wurtzite aluminum nitride (P6₃mc), Zr–O defect pair (Zr_Al–O_N), charge 0, spin 1, about Cs symmetry, nucleus: Al with 4 N at 1.85 to 1.90 Å, 3.33 Å from the atom with the most spin by HSE06 hybrid DFT (remark: the ground state is unsure; the isotropic part lacks core polarization) → principal ²⁷Al hyperfine coupling of smallest magnitude 4.35 MHz, intermediate-magnitude principal value of the ²⁷Al hyperfine tensor 4.85 MHz, largest-magnitude principal value of the ²⁷Al hyperfine tensor 5.65 MHz
α-aluminum oxide, vacancy–Y defect pair (V_Al–Y_Al), charge 0, spin 1/2, about C1 symmetry, nucleus: Al with 6 O at 1.82 to 2.00 Å, 1.87 Å from the atom with the most spin by HSE06 hybrid DFT (remark: a lower, rearranged state exists; the isotropic part lacks core polarization) → principal ²⁷Al hyperfine coupling of smallest magnitude -21.6 MHz, intermediate-magnitude principal value of the ²⁷Al hyperfine tensor -24.9 MHz, largest-magnitude principal value of the ²⁷Al hyperfine tensor -25.7 MHz